Computed values

1. Ga3Al2As4Sb (Cm, #8), Ga-site Pb (site 3 of 3), 1 in 9: PBE calculated energy of the lowest unoccupied state relative to the highest occupied state 0.000 eV
2. magnesium germanium nitride (P3m1, #156), Ge-site In, 1 in 9: PBE calculated energy of the lowest unoccupied state relative to the highest occupied state 0.000 eV
3. WMoS2Te2 (Pmn21, #31), neutral S vacancy (site 2 of 2), 24-atom cell: PBE+D3(BJ) (remark: doubtful: the moment doesn't fit the electron count, so bands are partly filled on this k-mesh) calculated energy of the lowest unoccupied state relative to the highest occupied state 0.000 eV
4. ordered Ge0.875Si0.125 (Pmn21, #31), Si-site Al, 1 in 4: AM05 calculated energy of the lowest unoccupied state relative to the highest occupied state 0.000 eV
5. TaAs (I41md), P substituting for As, 1 in 18: PBE (remark: doubtful) calculated energy of the lowest unoccupied state relative to the highest occupied state 0.000 eV
6. ordered Zn0.25Cd0.75O (P-43m, #215), Zn-site Li, 1 in 4: PBE calculated energy of the lowest unoccupied state relative to the highest occupied state 0.000 eV
7. YSc5N6 (C2/m), neutral N vacancy (next to 5 Sc and 1 Y), 36-atom cell: PBE calculated energy of the lowest unoccupied state relative to the highest occupied state 0.000 eV
8. rhombohedral boron carbide, C-site Ga (2-fold site), 1 in 12: LDA calculated energy of the lowest unoccupied state relative to the highest occupied state 0.000 eV
9. 2H-indium(III) arsenide, As-site C, under -2% of biaxial strain in the (0001) plane, 1 in 18: LDA calculated energy of the lowest unoccupied state relative to the highest occupied state 0.000 eV
10. gamma-tin(II) fluoride, Sn-site In, 12.5% In: mBJ calculated energy of the lowest unoccupied state relative to the highest occupied state 2.700 eV
11. niobium arsenide (I41md, #109): HSE06@PBE calculated energy of the lowest unoccupied state relative to the highest occupied state 0.027 eV
12. Sn2PtS4Se2 (P3m1, #156), Se-site Sb (next to 3 Pt), 12.5% Sb: LDA (remark: doubtful: the moment doesn't fit the electron count, so bands are partly filled on this k-mesh) calculated energy of the lowest unoccupied state relative to the highest occupied state 0.000 eV